At the LAK on r2SCAN geometries level, a Ga atom (neighbours O at 1.83, 1.84 and 1.86 Å; H at 1.59 Å; nearest metal Zn at 2.91 Å; 1.59 Å from the defect) at an O vacancy holding one H (charge -1; as H on metal; the missing O was bonded to 1 In, 1 Ga and 1 Zn; nearest metals Ga at 1.8 Å, Zn at 2.1 Å, In at 2.6 Å, Zn at 2.7 Å and Zn at 3.3 Å) in amorphous-phase InGaZnO4 (remark: such values missed their lab check; a learned potential made the glass; it may ionize in a larger cell; metals trap two of the electrons, and in HSE06 such forms are almost never as stable as charge +1; includes a lasting rearrangement of the glass) shows a ⁷¹Ga C_Q of -12.1 MHz and an asymmetry ηQ of the quadrupole coupling tensor of 0.74.